Q: What does BLYP give for FeCoPd₂AsP [I2₁2₁2₁]?
A: The D(E) averaged from about 0.4 eV below to about 0.4 eV above EF is 0.746 states/eV per atom.

Task: estimate the rVV10 result for the point defect Se_Pt⁰ (site 2 of 2) in TiPt₃Se₈ [P3̄m1] (36-atom host supercell, chemical potentials taken from the elemental phases).
Answer: defect formation energy 1.58 eV

Task: estimate the r2SCAN+SOC result for a neutral Y vacancy in YScAsSe [R3m] (52-atom cell).
Answer: D(E) averaged from about 0.4 eV below to about 0.4 eV above EF 0.406 states/eV per atom

Task: estimate the PBEsol result for PbMgAsO₄Cl [C2/c].
Answer: calculated energy gap 3.06 eV

Q: What does r²SCAN give for the point defect Zrᵢ⁰ in Zr₆Al₂P [P6̄2m] (27-site supercell)?
A: The max. displacement of host atoms is 2.257 Å.

Q: What does r²SCAN give for the point defect Bi_P (site 1 of 4) in β-zinc diphosphide [P2₁/c] (site fraction 1/32)?
A: The substitution energy E_sub is 1.94 eV.

Q: What does r²SCAN give for TiSi₃O₈ [P3]?
A: The calculated largest energy gap near the Fermi level is 4.783 eV and the calculated E_gap (HOMO-LUMO) is 4.783 eV.

Task: estimate the PBEsol+DMFT result for the (010) surface of MgZrNi2 [Amm2] (6.7 Å film).
Answer: largest long-lived d-shell local moment in the paramagnetic state 0.095 μB, largest instantaneous d-shell moment m_inst 1.005 μB and m*/m_band 1.177

Task: estimate the AM05 result for MnNi₃ (0001) [P6₃/mmc] (8.1 Å thick film).
Answer: D(E) averaged from about 0.2 eV below to about 0.2 eV above EF 1.396 states/eV per atom, spin polarization around the Fermi energy -29.71 % and largest on-site spin moment 3.567 μB

Task: estimate the PBEsol result for the point defect Br_Se in SrLaAsSe [R3m] (site fraction 1/7) (remark: doubtful).
Answer: substitution energy E_sub 0.05 eV

Task: estimate the PBEsol result for ZrTi₄VN₆ [P1].
Answer: D(E) averaged from about 0.4 eV below to about 0.4 eV above EF 0.448 states/eV per atom

Task: estimate the rev-vdW-DF2 result for Sc3RuAl3Sn2 [P-62m].
Answer: D(E) averaged from about 0.4 eV below to about 0.4 eV above EF 0.369 states/eV per atom

Task: estimate the EAM (force field) result for Pt₂AgCu₄ (112̄0) [R3m] (6.7 Å thick film).
Answer: surface formation energy 1.97 J m⁻²

Q: What does SevenNet-l3i5 (machine-learned potential) give for Ca₂AlTaO₆ [P2₁/c] (remark: without LO-TO splitting)?
A: The ω_max(Γ) is 818 1/cm.

Task: estimate the r2SCAN+D3(BJ) result for the point defect C_N in Ta₃Zn₂N [P4₁32] (site fraction 1/4).
Answer: calculated E_gap (HOMO-LUMO) 0.000 eV

Task: estimate the HSE06 result for Mg4CeNdSi4 [I4/mmm].
Answer: net magnetization 0.41 μ_B/atom

Task: estimate the LDA result for Ag₂TeI₄ (100) [I4/m] (16.0 Å thick film) (remark: doubtful: it includes the strain energy of another functional's geometry).
Answer: surface formation energy 0.29 J m⁻²

Task: estimate the PBEsol result for Cd4HgS2Se3 [Cm].
Answer: orientationally averaged effective hole mass (harmonic average) 0.127 m_e and energy of mixing ΔE_mix (reference states: Cd₅S₂Se₃ and Hg₅S₂Se₃, both in space group Cm) 3.416 meV atom⁻¹

Q: What does PBEsol give for the point defect Si_As (site 1 of 5) in In₂Al₅P₂As₅ [R3m] (site fraction 1/20)?
A: The substitution energy E_sub is 1.92 eV.

Task: estimate the r²SCAN result for the point defect Ni_Pd in MgSc₄PdCu₂ [R3̄m] (site fraction 1/4).
Answer: D(E) averaged from about 0.4 eV below to about 0.4 eV above EF 0.753 states/eV per atom

Task: estimate the r²SCAN result for HgTl₂PbBr₄ [C2/m].
Answer: G_VRH 7.01 GPa, modulus of elasticity (Hill average) 18.47 GPa, VRH Poisson's ratio 0.317, longitudinal wave speed cL in a polycrystal 1.958 km s⁻¹, polycrystalline shear wave velocity 1.013 km s⁻¹ and elastic Debye temperature θD 103.7 K

Q: What does PBEsol give for KLiZnTe₂ (100) [I4̄m2] (8.7 Å thick film)?
A: The ionization energy is 4.51 eV.

Q: What does PBEsol give for TiMo₃ (110) [Fm3̄m] (11.0 Å thick film)?
A: The E_vac − EF is 4.56 eV.

Task: estimate the r²SCAN result for the point defect Ti_Mn in CrMn₂Si [Fm3̄m] (site fraction 1/16).
Answer: substitution energy E_sub 0.44 eV

Q: What does PBEsol give for a neutral Sb vacancy in TiMn2Sb [Fm-3m] (32-atom cell)?
A: The D(E) averaged from about 0.4 eV below to about 0.4 eV above EF is 0.602 states/eV per atom, the spin polarization around the Fermi energy is -44.49 %, the total magnetic moment per cell is 12.84 μB and the largest on-site spin moment is 1.869 μB.

Q: What does r2SCAN+D3(BJ) give for a two-dimensional crystal of Hf₂TaS₃Te₃ [Cm] (thickness of 2 layers)?
A: The average nearest-neighbor distance is 2.605 Å, the distance between the outermost atomic planes is 10.49 Å and the mean layer spacing is 6.659 Å.

Task: estimate the r²SCAN result for Mo₂Ir₃Si₄ [Imm2].
Answer: enthalpy of formation -0.45 eV per atom

Q: What does PBEsol give for Nb3FeNi [Fmmm]?
A: The cell volume per atom is 15.2 Å³ per atom.

Task: estimate the PBEsol result for KZnP [P-6m2].
Answer: calculated min. direct gap 0.931 eV

Task: estimate the r²SCAN result for the point defect Cr_Ir⁰ (site 2 of 2) in TiCrIr₆ [P6̄m2] (24-site supercell).
Answer: average outward relaxation of the first-neighbor shell around the defect -0.002 Å and max. displacement of host atoms 0.049 Å

Q: What does PBEsol give for the point defect Va_Si⁰ (site 6 of 6) in Sn₃Si₁₁ [I4̄m2] (28-site supercell)?
A: The D(E) averaged from about 0.4 eV below to about 0.4 eV above EF is 0.185 states/eV per atom.

Task: estimate the HSEsol result for Pb₂SeTe (010) [Pmn2₁] (12.6 Å thick film) (remark: doubtful: the cell's symmetry or starting geometry may have kept it from a lower structure).
Answer: ionization energy 4.76 eV